Formula; Space group; System; Functional; Remark; Result
Nb2B3; Cmcm; (001) top surface, current along [100], single crystal with fully diffuse surfaces; r²SCAN + a Boltzmann size-effect model; "not checked against measurements; its bulk resistivity comes from a calculation that missed its lab check"; "thin-film resistivity at 295 K (5 nm thick) 27.2 μΩ cm; thin-film resistivity at 295 K (10 nm thick) 19.5 μΩ cm; thin-film resistivity at 295 K (20 nm thick) 15.4 μΩ cm"
Pt2CdZn; P4/mmm; averaged over orientations, single crystal with fully diffuse surfaces; PBEsol + a Boltzmann size-effect model; "not checked against measurements; its bulk resistivity comes from a calculation that missed its lab check"; "thin-film resistivity at 295 K (5 nm thick) 12.8 μΩ cm; thin-film resistivity at 295 K (10 nm thick) 8.49 μΩ cm; thin-film resistivity at 295 K (20 nm thick) 6.05 μΩ cm; thin-film resistivity at 295 K (50 nm thick) 4.40 μΩ cm"